Computed values

When an O atom (of a hydroxyl; neighbours In at 2.19 Å (which has 6 O), In at 2.34 Å (6 O), In at 2.49 Å (6 O); H at 0.979 Å; 0.98 Å from the defect) at interstitial H (charge +1; as a hydroxyl; nearest metals In at 2.5 Å, In at 2.7 Å, In at 2.7 Å, In at 2.8 Å and In at 2.9 Å) in amorphous In-Ga mixed oxide with a molar In-to-Ga ratio of 2:1 is calculated with r2SCAN ΔSCF (remark: a learned potential made the glass; without the cell's charged background, about 0.2 eV higher per unit of positive charge), the O 1s core-level binding energy shift relative to the O average in the defect-free film is 1.20 eV.
When an O atom (bonded to C, and to 2 Zn of the surface) of intact adsorbed acetic acid on fluorinated wurtzite ZnO(10-10), with 11.9 F per nm² (coverage 0.75 per nm²) is calculated with HSE06 ΔSCF on r2SCAN+rVV10 geometries (remark: not checked against measurements; the surface is metastable, as it has a lower form), the E_B(O 1s) − E_B(O 1s, O bonded to C in AcOH gas) is 0.66 eV.
We ran r2SCAN ΔSCF on the O atom (of those within 4 Å) whose 1s level changes most at interstitial H (charge -1) in amorphous In-Ga-Zn oxide (In:Ga:Zn = 5:1:6) (remark: not checked against measurements; a learned potential made the glass; without the cell's charged background, about 0.2 eV higher per unit of positive charge; some sites include a lasting rearrangement of the glass; most sites probably have a lower form) and found that its O 1s BE shift vs. the defect-free film's O mean (average of 28 sites) is -0.08 eV, its minimum ΔE_B(O 1s) over 28 sites, referenced to the mean for O in the defect-free film is -0.91 eV, its O 1s core-level shift (CLS) from the mean O 1s BE of the defect-free film, maximum across 28 sites is 0.83 eV and its site-averaged oxygen 1s core-electron binding energy shift (ΔCEBE) for the 5 sites bonded to 1 indium and 3 zinc atoms, relative to the oxygen mean in the defect-free film is 0.01 eV.
We ran HSE06 ΔSCF on an O atom (bonded to 1 Si at 1.62 Å and 2 Hf at 2.21 to 2.30 Å; 2.2 Å from the defect's centre; 5.3 Å into the amorphous HfSiO4 from the interface) at an O vacancy (charge 0; 5.7 Å into the amorphous HfSiO4 from the interface) in a stack of HfSiO4 on (001) silicon (remark: atoms' shifts narrowly missed their lab check; one small model of the interface) and found that its O 1s core-level shift relative to the same atom in the defect-free structure is 0.04 eV.
We ran HSE06 ΔSCF on r2SCAN geometries on Ti on Zr's site next to a vacancy of O in monoclinic ZrO2 (space group P21/c) (charge +2, on the O site with 3 Zr at 2.05 to 2.16 Å, atom: O with 1 Ti at 1.91 Å and 3 Zr at 2.17 to 2.33 Å, 1.9 Å from the defect) (remark: such values missed their lab check) and found that its O 1s core-level shift relative to the same site in the perfect crystal is 0.68 eV and its O 1s core-level binding energy shift relative to the average over O sites in the perfect crystal is 0.93 eV.
We ran PBEsol ΔSCF on HSE06 geometries on an O atom (bonded to 2 Si at 1.64 to 1.65 Å with an angle of 142°; 2.3 Å from the defect's centre; 0.1 Å into the Si from the interface) at a regular Si-Si bond with added O (charge 0; 1.5 Å into the Si from the interface) in a stack of SiO2 on Si(001) (model 3) (remark: atoms' shifts narrowly missed their lab check; one small model of the interface) and found that its O 1s core-level shift relative to the same atom in the defect-free structure is 0.29 eV, its initial-state contribution to the O 1s core-level shift relative to the same atom without the defect is 0.11 eV and its O 1s chemical shift due to final-state effects, relative to the same atom in the defect-free system is 0.18 eV.
When an Y(La)-Zr(La) pair in hexagonal La2O3 (space group P-3m1, #164) (charge -1, atom: O with 1 Zr at 2.16 Å, 1 Y at 2.21 Å and 2 La at 2.42 Å, 2.2 Å from the defect) is calculated with PBEsol ΔSCF on r2SCAN geometries (remark: such values missed their lab check), the O 1s core-level shift relative to the same site in the perfect crystal is 0.00 eV and the O 1s core-level binding energy shift relative to the average over O sites in the perfect crystal is 0.13 eV.
We ran PBEsol ΔSCF on HSE06 geometries on an O atom (bonded to 1 H at 0.97 Å, 1 Si at 1.70 Å and 1 Zr at 2.22 Å; bonded to the added H; 2.3 Å into the amorphous SiO2 from the SiO2/Hf0.5Zr0.5O2 interface nearest the channel's lower face) at interstitial H (charge +1; 2.8 Å into the amorphous SiO2 from the SiO2/Hf0.5Zr0.5O2 interface nearest the channel's lower face) in a stack of Hf0.5Zr0.5O2/SiO2 gate stack on Si(001) (remark: atoms' shifts narrowly missed their lab check; one small model of the interface; a final state kept from drawing electrons into an empty level) and found that its O 1s core-electron binding energy (CEBE) minus its mean inside the amorphous SiO2 on the channel's top face without the defect is 1.29 eV, its ground-state part of the O 1s core-level binding-energy shift vs. the average line in defect-free a-SiO2 on the channel's upper face is 1.34 eV and its final-state contribution to the O 1s core-level shift, referenced to the mean line in the defect-free amorphous SiO2 on the channel's upper face is -0.05 eV.
We ran LAK ΔSCF on r2SCAN geometries on an O atom (neighbours In at 2.09 Å (which has 6 O), In at 2.13 Å (6 O), In at 2.13 Å (6 O); 2.45 Å from the defect) at an O vacancy holding one H (charge -1; as H on metal; the missing O was bonded to 4 In; nearest metals In at 1.6 Å, In at 2.0 Å, In at 2.3 Å, In at 2.7 Å and In at 3.8 Å) in amorphous In-Ga-Zn oxide (In:Ga:Zn = 4:1:1) (remark: not checked against measurements; a learned potential made the glass; it may ionize in a larger cell; metals trap two of the electrons, and in HSE06 such forms are almost never as stable as charge +1; without the cell's charged background, about 0.2 eV higher per unit of positive charge) and found that its O 1s core-level binding energy shift relative to the O average in the defect-free film is -0.82 eV.
We ran r2SCAN ΔSCF on an O atom (neighbours Ga at 1.81 Å (which has 4 O), Ga at 1.87 Å (5 O), Ga at 2.03 Å (6 O); 3.82 Å from the defect) at interstitial H (charge -1; as H on metal; nearest metals Ga at 1.6 Å, Ga at 1.8 Å, Ga at 2.8 Å, Ga at 2.8 Å and Ga at 3.0 Å) in amorphous-phase Ga2O3 (remark: not checked against measurements; a learned potential made the glass; usually not the lowest form at this charge; includes a lasting rearrangement of the glass; without the cell's charged background, about 0.2 eV higher per unit of positive charge) and found that its O 1s core-level binding energy shift relative to the O average in the defect-free film is 0.24 eV.
We ran HSE06 ΔSCF on r2SCAN geometries on an O atom (of a hydroxyl; neighbours Ga at 1.90 Å (which has 3 O), Ga at 1.97 Å (5 O); H at 0.968 Å; 0.97 Å from the defect) at interstitial H (charge -1; as a hydroxyl; nearest metals Ga at 2.4 Å, Ga at 2.5 Å, Zn at 2.8 Å, Ga at 2.9 Å and Ga at 3.0 Å) in amorphous Ga-Zn mixed oxide with a molar Ga-to-Zn ratio of 5:1 (remark: a learned potential made the glass; metals trap two of the electrons; includes a lasting rearrangement of the glass; without the cell's charged background, about 0.2 eV higher per unit of positive charge) and found that its O 1s core-level binding energy shift relative to the O average in the defect-free film is 0.89 eV.
We ran r2SCAN ΔSCF on an O atom (bonded to 1 Si at 1.58 Å and 1 La at 2.25 Å with an angle of 110°; bonded to the added La; 3.5 Å into the amorphous SiO2 from the electrode's outer plane) at La on Si's site (2.8 Å into the amorphous SiO2 from the electrode's outer plane) in a stack of amorphous SiO2 layer between (0001)-oriented ruthenium electrodes with an additional 1.1 oxygen atoms per square nanometre (remark: atoms' shifts narrowly missed their lab check; one small model of the interface; the shift's zero is unsure by a few tenths of an eV) and found that its O 1s core-level shift (CLS) referenced to the average binding energy 3 to 5.5 Å from the metal in amorphous SiO2 with the defect absent is -2.12 eV.
When an O atom (neighbours Ga at 1.83 Å (which has 4 O), Ga at 1.92 Å (5 O), In at 2.14 Å (5 O); 2.6 Å from the defect) at an O vacancy holding one H (charge +1; as H on metal; the missing O was bonded to 1 In and 2 Ga; nearest metals Ga at 2.0 Å, In at 2.1 Å, Ga at 3.0 Å, Ga at 3.1 Å and Ga at 3.6 Å) in amorphous In-Ga mixed oxide with a molar In-to-Ga ratio of 1:5 is calculated with LAK ΔSCF on r2SCAN geometries (remark: not checked against measurements; a learned potential made the glass; without the cell's charged background, about 0.2 eV higher per unit of positive charge), the O 1s core-level binding energy shift relative to the O average in the defect-free film is 0.51 eV.
We ran LAK ΔSCF on r2SCAN geometries on an O atom (neighbours Ga at 1.81 Å (which has 4 O), Zn at 1.89 Å (4 O), Zn at 1.93 Å (3 O); 3.2 Å from the defect) at an O vacancy holding one H (charge -1; as H on metal; the missing O was bonded to 1 Ga and 3 Zn; nearest metals Zn at 1.7 Å, Ga at 1.8 Å, Zn at 2.1 Å, Zn at 2.1 Å and Ga at 3.4 Å) in amorphous In-Ga-Zn-O (In:Ga:Zn = 1:3:6) (remark: not checked against measurements; a learned potential made the glass; it may ionize in a larger cell; metals trap two of the electrons, and in HSE06 such forms are almost never as stable as charge +1; without the cell's charged background, about 0.2 eV higher per unit of positive charge) and found that its O 1s core-level binding energy shift relative to the O average in the defect-free film is -0.44 eV.
We ran r2SCAN ΔSCF on a Sr(Hf)-Zr(Hf) pair in monoclinic HfO2 (charge -2, atom: O with 1 Zr at 1.94 Å, 1 Hf at 2.04 Å and 1 Sr at 2.29 Å, 1.9 Å from the defect) (remark: such values missed their lab check) and found that its O 1s core-level shift relative to the same site in the perfect crystal is -1.01 eV, its O 1s core-level binding energy shift relative to the average over O sites in the perfect crystal is -1.25 eV, its initial-state term of ΔE_B(O 1s) (defective minus perfect crystal, same site) is -0.97 eV and its core-hole screening component of the oxygen 1s XPS chemical shift vs. the same crystallographic site in the defect-free crystal is -0.04 eV.
When an O atom (bonded to 1 H at 0.98 Å and 2 Hf at 2.22 to 2.40 Å; bonded to the added H; 0.7 Å into the amorphous InGa3Zn2O8 from the interface) at interstitial H (charge +1; 0.9 Å into the amorphous InGa3Zn2O8 from the interface) in a stack of HfO2 on InGa3Zn2O8 (both amorphous) is calculated with PBEsol ΔSCF on HSE06 geometries (remark: atoms' shifts narrowly missed their lab check; one small model of the interface), the O 1s core-level shift relative to the same atom in the defect-free structure is 1.48 eV, the initial-state contribution to the O 1s core-level shift relative to the same atom without the defect is 0.75 eV and the O 1s chemical shift due to final-state effects, relative to the same atom in the defect-free system is 0.73 eV.
When an added O atom (bonded to 1 As at 1.79 Å and 1 In at 2.08 Å with an angle of 125°; 1.5 Å into the In0.5Ga0.5As from the interface) at an As dangling bond (backed by one As, one Ga and one In) with O in place of the As (charge 0; 1.5 Å into the In0.5Ga0.5As from the interface) in a stack of Al2O3 on As-terminated In0.5Ga0.5As(001) is calculated with r2SCAN ΔSCF on HSE06 geometries (remark: atoms' shifts narrowly missed their lab check; one small model of the interface; the alloy is an ordered stand-in; includes this model's interface dipole), the O 1s BE shift (reference: mean peak position inside the amorphous Al2O3, defect absent) is -3.08 eV.
We ran r2SCAN ΔSCF on HSE06 geometries on an O atom (bonded to 2 Si at 1.61 to 1.65 Å with an angle of 143°; 4.2 Å from the defect's centre; 0.6 Å into the amorphous SiO2 from the Si0.75Ge0.25/SiO2 interface at the channel's upper face) at a Si vacancy with added H (charge -1; 2.6 Å into the Si0.75Ge0.25 from the Si0.75Ge0.25/SiO2 interface at the channel's upper face) in a stack of HfO2/SiO2/Si0.75Ge0.25(001) (channel strained to Si) (remark: atoms' shifts narrowly missed their lab check; one small model of the interface; the alloy is an ordered stand-in) and found that its O 1s core-level shift relative to the same atom in the defect-free structure is -0.21 eV.
We ran HSE06 ΔSCF on an O atom (bonded to 3 Al at 1.80 to 1.95 Å and 1 Zr at 2.49 Å; 2.2 Å from the defect's centre; 1.8 Å into the amorphous Al2O3 from the interface) at an O vacancy (charge 0; 3.0 Å into the amorphous Al2O3 from the interface) in a stack of ZrO2 on Al2O3 (both amorphous) (remark: atoms' shifts narrowly missed their lab check; one small model of the interface; includes this model's interface dipole) and found that its O 1s BE shift (reference: mean peak position inside the amorphous ZrO2, defect absent) is 0.52 eV.
We ran r2SCAN ΔSCF on an O atom (neighbours Zn at 1.98 Å (which has 4 O), Zn at 1.98 Å (4 O), Zn at 2.01 Å (4 O), Zn at 2.03 Å (4 O); 2.69 Å from the defect) at an O vacancy (charge +2; the missing O was bonded to 1 Ga and 2 Zn; nearest metals Zn at 1.9 Å, Ga at 2.4 Å, Zn at 2.4 Å, Ga at 2.7 Å and Zn at 2.8 Å) in amorphous Ga-Zn mixed oxide with a molar Ga-to-Zn ratio of 1:1 (remark: not checked against measurements; a learned potential made the glass; without the cell's charged background, about 0.2 eV higher per unit of positive charge) and found that its O 1s core-level binding energy shift relative to the O average in the defect-free film is -0.18 eV.
When an O atom (neighbours Ga at 1.85 Å (which has 4 O), Ga at 1.91 Å (5 O), Ga at 2.00 Å (4 O); 2.62 Å from the defect) at interstitial H (charge -1; as H on metal; nearest metals Ga at 1.6 Å, Ga at 2.5 Å, Ga at 2.9 Å, Ga at 3.0 Å and Ga at 3.2 Å) in amorphous Ga-Zn oxide (Ga:Zn = 2:1) is calculated with r2SCAN ΔSCF (remark: not checked against measurements; a learned potential made the glass; usually not the lowest form at this charge; without the cell's charged background, about 0.2 eV higher per unit of positive charge), the O 1s core-level binding energy shift relative to the O average in the defect-free film is -0.03 eV.
We ran HSE06 ΔSCF on r2SCAN+rVV10 geometries on an O atom (in C2H7O3Ti; bonded to H and Ti; accepting an H bond from O, donating an H bond to O) of the adsorbed product of the step O-Ti(OMe)3* + H2O → O-Ti(OH)(OMe)2* + MeOH (earlier: Ti(OMe)4 monomer binds at O-H and loses OMe as MeOH) on hydroxylated (001) surface of anatase TiO2 with 4.7 terminal OH groups per nm² (coverage 0.78 per nm²) (remark: not checked against measurements; the real surface's full reconstruction is left out; the product may have lower forms) and found that its ΔE_B(O 1s) relative to O bound to 2 H in H2O(g) is -3.14 eV.
When an O atom (neighbours Ga at 1.84 Å (which has 4 O), Ga at 1.88 Å (4 O), Zn at 1.95 Å (4 O)) in amorphous In-Ga-Zn-O (In:Ga:Zn = 1:1:2) (defect-free, quenched sample 7) is calculated with HSE06 ΔSCF on r2SCAN geometries (remark: not checked against measurements; a learned potential made the glass), the O 1s core-level binding energy shift relative to the O average in the defect-free film is 0.47 eV.
We ran r2SCAN ΔSCF on HSE06 geometries on an O atom (bonded to 1 H at 1.01 Å and 2 Ge at 1.89 to 1.98 Å; bonded to the added H; 0.6 Å into the amorphous GeO2 from the interface) at interstitial H (charge +1; 1.0 Å into the amorphous GeO2 from the interface) in a stack of GeO2 on (001) germanium (remark: atoms' shifts narrowly missed their lab check; one small model of the interface) and found that its O 1s core-level shift relative to the same atom in the defect-free structure is 2.27 eV.